First-principles data

| compound | space group | system | theory | remark | result | experiment |
|---|---|---|---|---|---|---|
| BaIr2In5 | Immm | - | GGA-PBEsol | - | electronic density of states near the Fermi level (within about 0.2 eV) 0.491 states/eV per atom | - |
| Mg3MnO4 | Pmmm | - | GGA-PBEsol | - | K0 162 GPa | - |
| Ru4NiSi5 | C2/m | - | N12 | - | electronic density of states near the Fermi level (within about 0.2 eV) 0.561 states/eV per atom | - |
| YIn3C3 | P63/mmc | - | HSE06 | - | calculated band gap 1.10 eV | - |
| Ba4Pt | Pm-3m | (001) plane strained biaxially by +1.5%, remaining dimensions unchanged | HSE06 | - | electronic density of states near the Fermi level (within about 0.2 eV) 0.748 states/eV per atom; strain-induced change in total energy 2.623 meV per atom; average in-plane stress (tensile positive) 0.560 GPa | - |
| YAlGeO5 | Pbam | - | r²SCAN | - | electron effective mass m* 0.49 m₀ | - |
| KReF6 | Fm-3m | +3% uniaxial strain along [110] | HLE17 | - | net spin moment 0.25 Bohr magnetons per atom | - |
| LaAu2ZnGe | P4/nmm | - | r²SCAN | - | cell volume per atom 20.8 A^3/atom | - |
| Rh8Ge | I4/mmm | - | HSE12 | - | calculated band gap 0.00 eV | - |
| Y2STeH2 | P-3m1 | - | LDA | doubtful | electron effective mass m* 0.25 m₀ | - |
| Pb4Sn3Te7 | R3m | - | vdW-DF-C09 | doubtful: it includes the strain energy of another functional's geometry | E_form -0.38 eV/atom | - |
| Be4FePb | F-43m | - | GGA-PBEsol | - | cell volume per atom 10.6 A^3/atom | - |
| SrAgTeF | P4/nmm | - | SevenNet-l3i5 (machine-learned potential) | - | elastic tensor component C44 16.99 GPa; Poisson's ratio (Hill) 0.328; polycrystalline P-wave velocity 3.324 km/s; vt (polycrystal) 1.683 km/s; ΘD (elastic) 196.8 K | - |
| Nb3VS10 | Pm | - | r2SCAN+D3(BJ) | - | cell volume per atom 22.4 A^3/atom | - |
| ordered Cs0.5K0.5Te0.5Se0.5 | P3m1 | - | PET-OMat-S (machine-learned potential) | - | cell volume per atom 46.0 A^3/atom | - |
| Mg2AgF5 | Cmcm | +2% biaxial strain in the (001) plane | r²SCAN | - | cell volume per atom 12.7 A^3/atom | - |
| HfTeHI | R3m | - | HSE06+D3 | - | electron effective mass m* 0.48 m₀ | - |
| PbSnSeTe | P63mc | - | LDA | doubtful: it includes the strain energy of another functional's geometry | E_form -0.15 eV/atom | - |
| rock-salt HgO | - | initial symmetry I4/mmm | MS-PBEl | - | optical reflectance for 589 nm light 29.89 %; refractive index at 589 nm 2.812; Im(ñ) at 589 nm 1.230; refractive index at 193 nm 1.166; Im(ñ) at 193 nm 1.363 | HgO (yellow, Pnma): refractive index 2.37 |
| CrRhPd6 | P4/mmm | - | GGA-PBEsol | doubtful | cell volume per atom 14.3 A^3/atom | - |
| MgNb2C | R3m | - | GGA-PBEsol | - | cell volume per atom 15.7 A^3/atom | - |
| Zr2Ni2Cu | C2/c | - | HSE06 | - | calculated band gap 0.00 eV | - |
| Sc2Fe9Ga | P4/mmm | - | r²SCAN | - | calculated band gap 0.00 eV | - |
| NaAgTa2N4 | C2 | C2 ordering | r²SCAN | - | electron effective mass m* 0.58 m₀ | - |
| Hf3PtSe8 | P1 | P1 ordering | rev-vdW-DF2 | doubtful: a label or description may not fit the structure that was computed | E_form -1.04 eV/atom | - |
| CdZnTe2 | P-4m2 | +1% uniaxial strain along [110] | r²SCAN | - | cell volume per atom 31.8 A^3/atom | - |
| Rb4HfSe4 | I-42m | +1.5% biaxial strain parallel to (001) | r²SCAN | - | strain-induced change in total energy 1.631 meV per atom; average in-plane stress (tensile positive) 0.364 GPa | - |
| CrFeCo4Al2 | R-3m | - | GGA-PBEsol | - | K0 217 GPa | - |
| Pd2NiSi4 | C2/m | - | MACE-MPA-0 (machine-learned potential) | - | GH 37.27 GPa; VRH-averaged elastic modulus E 102.2 GPa; Poisson's ratio (Hill) 0.372; polycrystalline P-wave velocity 5.470 km/s; vt (polycrystal) 2.473 km/s; ΘD (elastic) 337.1 K | - |
| FePt2Ni | P4/mmm | - | WC | - | net spin moment 1.20 Bohr magnetons per atom | - |
| CoNiPt2 | Pmm2 | - | PET-OMat-S (machine-learned potential) | - | K0 186 GPa | - |
| V6Ga2C | P4/mmm | - | GGA-PBEsol | - | elastic tensor component C33 296.4 GPa; elastic tensor component C44 120.3 GPa; Poisson's ratio (Hill) 0.312; polycrystalline P-wave velocity 6.824 km/s; vt (polycrystal) 3.570 km/s; ΘD (elastic) 512.9 K | - |